Crystal  Theory  Remark  Dissociation energy at 0 K [eV]
dissociation of gaseous CoF(NH2)⁺ into Co(NH2) and F⁺  ωB97M-V//ωB97X-D3(BJ)  not checked against measurements; a ground state's spin is unsure; spin-contaminated  13.48
gas-phase H-loss channel [GeH2(OH)2]⁺ → [GeH(OH)2]⁺ + H  ωB97M-V//ωB97X-D3(BJ)  not checked against measurements  0.34
breakup of the free negative ion AlHI⁻ into AlI⁻ and H fragments  ωB97M-V//ωB97X-D3(BJ)  not checked against measurements  3.01
gas-phase dissociation AsCl2(SMe)⁻ → AsCl(SMe)⁻ + Cl  ωB97M-V//ωB97X-D3(BJ)  not checked against measurements  2.98
the gas-phase dissociation SbF2Cl⁺ → SbFCl + F⁺  ωB97M-V//ωB97X-D3(BJ)  not checked against measurements  10.92
unimolecular decomposition of isolated Cr(OH)⁻ to OH⁻ and atomic Cr  ωB97M-V//ωB97X-D3(BJ)  not checked against measurements  2.70
the gas-phase dissociation AsHBr2⁻ → AsHBr + Br⁻  ωB97M-V//ωB97X-D3(BJ)  not checked against measurements  1.18
gas-phase dissociation Hf(MeCp)2Me(OMe)⁺ → Hf(MeCp)2(OMe) + CH3⁺  ωB97M-V//ωB97X-D3(BJ)  not checked against measurements  5.08